Calculated properties

We ran ωB97M-V/SMD//B3LYP-D4 with no outer waters on [Hf(C₂O₄)₂(OH)₂(H₂O)]2- + C₂H₂O₄ = [Hf(C₂O₄)₃(H₂O)₂]2- + H₂O (aqueous) (ligand, in any protonation state: oxalate) (remark: not checked against measurements, and ωB97M-V/SMD's mean absolute error on binding constants is 9.3 log units) and found that its log K at 25 °C is 14.5 and its standard Gibbs free energy of reaction at 25 °C is -82.7 kJ mol⁻¹.

We ran ωB97M-V/C-PCM//B3LYP-D4 with no outer waters and a literature proton hydration energy on [Ru(OH)₄(H₂O)₂](aq) + HSO₄⁻(aq) + H⁺(aq) ⇌ [RuO(SO₄)(H₂O)₄](aq) + H₂O (ligand, in any protonation state: sulfate) (remark: not checked against measurements, and ωB97M-V/SMD's mean absolute error on binding constants is 9.3 log units) and found that its log K at 25 °C is 6.8.

We ran ωB97M-V/SMD//B3LYP-D4 with 12 explicit outer waters on the complexation reaction [NbO(OH)₃(H₂O)₂] + C₂H₄O₂ ⇌ [NbO(C₂H₃O₂)(OH)₂(H₂O)₂] + H₂O in aqueous medium (ligand, in any protonation state: acetate) (remark: not checked against measurements, and ωB97M-V/SMD's mean absolute error on binding constants is 2.5 log units) and found that its log K at 25 °C is 3.0 and its standard Gibbs free energy of reaction at 25 °C is -17.2 kJ mol⁻¹.

We ran PBE0-D3(BJ)/SMD//B3LYP-D4 with no outer waters on [Ge(OH)₆]2- + C₆H₅NO₂ = [Ge(C₆H₄NO₂)(OH)₅]2- + H₂O (aqueous) (ligand, in any protonation state: picolinate) (remark: not checked against measurements, and ωB97M-V/SMD's mean absolute error on binding constants is 9.3 log units) and found that its log K at 25 °C is 6.0.

We ran ωB97M-V/C-PCM//B3LYP-D4 with no outer waters on the reaction [Ge(H₂SiO₄)(OH)₄]²⁻ + H₄SiO₄ ⇌ [Ge(H₃SiO₄)₂(OH)₄]²⁻ in aqueous solution (ligand, in any protonation state: silicate) (remark: not checked against measurements, and ωB97M-V/SMD's mean absolute error on binding constants is 9.3 log units) and found that its log K at 25 °C is 7.1.

We ran PBE0-D3(BJ)/SMD//B3LYP-D4 with 12 explicit outer waters on the aqueous equilibrium [NbO(C6H5O2)(OH)2(H2O)] + C6H6O2 ⇌ [Nb(C6H4O2)(C6H5O2)(OH)2(H2O)] + H2O (ligand, in any protonation state: catecholate) (remark: not checked against measurements, and ωB97M-V/SMD's mean absolute error on binding constants is 2.5 log units) and found that its log K at 25 °C is 2.6.

When the reaction of [Zr(OH)₄(H₂O)₂] with C₅H₂F₆O₂ in water to give [Zr(C₅HF₆O₂)(OH)₃(H₂O)] and 2 H₂O (ligand, in any protonation state: hexafluoroacetylacetonate) is calculated with ωB97M-V/SMD//B3LYP-D4 with no outer waters (remark: not checked against measurements, and ωB97M-V/SMD's mean absolute error on binding constants is 9.3 log units), the log K at 25 °C is 10.7 and the standard Gibbs free energy of reaction at 25 °C is -61.2 kJ mol⁻¹.

When the aqueous ligand substitution [MoO₂(C₃H₂O₄)(OH)(H₂O)]⁻ + C₃H₄O₄ → [MoO₂(C₃H₂O₄)(C₃H₃O₄)(H₂O)]⁻ + H₂O (ligand, in any protonation state: malonate) is calculated with PBE0-D3(BJ)/SMD//B3LYP-D4 with no outer waters (remark: not checked against measurements, and ωB97M-V/SMD's mean absolute error on binding constants is 9.3 log units), the log K at 25 °C is 0.2.

When the reaction [MoO₄]²⁻ + C₇H₆O₃ ⇌ [MoO₃(C₇H₄O₃)(H₂O)]²⁻ in aqueous solution (ligand, in any protonation state: salicylate) is calculated with DLPNO-CCSD(T)/CBS//B3LYP-D4 plus ωB97M-V/SMD solvation with no outer waters (remark: not checked against measurements, and ωB97M-V/SMD's mean absolute error on binding constants is 9.3 log units), the log K at 25 °C is 2.5.

When [Ge(OH)₆]2- + C₆H₆O = [Ge(C₆H₅O)(OH)₅]2- + H₂O (aqueous) (ligand, in any protonation state: phenolate) is calculated with DLPNO-CCSD(T)/CBS//B3LYP-D4 plus ωB97M-V/SMD solvation with no outer waters (remark: not checked against measurements, and ωB97M-V/SMD's mean absolute error on binding constants is 9.3 log units), the log K at 25 °C is 0.9.

When [Ge(C₂H₃O₂)(OH)₅]2- + C₂H₄O₂ = [Ge(C₂H₃O₂)₂(OH)₄]2- + H₂O (aqueous) (ligand, in any protonation state: acetate) is calculated with ωB97M-V/SMD//B3LYP-D4 with 12 explicit outer waters plus a DLPNO-CCSD(T) correction found without them (remark: not checked against measurements, and ωB97M-V/SMD's mean absolute error on binding constants is 2.5 log units), the log K at 25 °C is 2.2.

When the ligand exchange [Ti(C₂O₄)₂(OH)₂]²⁻ + C₂H₂O₄ → [Ti(C₂O₄)₃]²⁻ + 2 H₂O in water (ligand, in any protonation state: oxalate) is calculated with LC-ωPBE-D3(BJ)/SMD//B3LYP-D4 with no outer waters (remark: not checked against measurements, and ωB97M-V/SMD's mean absolute error on binding constants is 9.3 log units), the log K at 25 °C is 6.4.